{"compound": "Li-Ti-Pt-Al compound LiTiPtAl", "space_group": "F-43m", "method": "PET-OMat-S (machine-learned potential)", "isotropic aggregate VP [km/s]": 5.491, "speed of sound (shear waves, polycrystal) [km/s]": 3.147, "Debye temperature ΘD from the average sound velocity [K]": 427.2}
{"compound": "BaSr3Mg2Sb3As", "space_group": "Cm", "method": "PBEsol", "isotropic aggregate VP [km/s]": 3.752, "speed of sound (shear waves, polycrystal) [km/s]": 2.132, "Debye temperature ΘD from the average sound velocity [K]": 220.0}
{"compound": "Al2B4As3PSb2", "space_group": "Cm", "method": "PET-OMat-S (machine-learned potential)", "isotropic aggregate VP [km/s]": 6.190, "speed of sound (shear waves, polycrystal) [km/s]": 3.718, "Debye temperature ΘD from the average sound velocity [K]": 465.0}
{"compound": "Ba2SrH3O3Br3", "space_group": "R3", "method": "PBEsol", "isotropic aggregate VP [km/s]": 3.328, "speed of sound (shear waves, polycrystal) [km/s]": 1.599, "Debye temperature ΘD from the average sound velocity [K]": 195.8}
{"compound": "ZrNiGe half-Heusler", "method": "PET-OMat-S (machine-learned potential)", "isotropic aggregate VP [km/s]": 5.758, "speed of sound (shear waves, polycrystal) [km/s]": 3.244, "Debye temperature ΘD from the average sound velocity [K]": 418.5}
{"compound": "V-W-Al compound VWAl", "space_group": "Cmcm", "method": "PBEsol", "isotropic aggregate VP [km/s]": 5.579, "speed of sound (shear waves, polycrystal) [km/s]": 2.834, "Debye temperature ΘD from the average sound velocity [K]": 389.4}
{"compound": "La-Sc-In-Ga compound La2Sc4InGa5", "space_group": "I4/mmm", "method": "PBEsol", "isotropic aggregate VP [km/s]": 4.427, "speed of sound (shear waves, polycrystal) [km/s]": 2.389, "Debye temperature ΘD from the average sound velocity [K]": 287.6}
{"compound": "Sr2Ni2Si5Ge", "space_group": "Amm2", "method": "PBEsol", "isotropic aggregate VP [km/s]": 5.994, "speed of sound (shear waves, polycrystal) [km/s]": 3.495, "Debye temperature ΘD from the average sound velocity [K]": 449.2}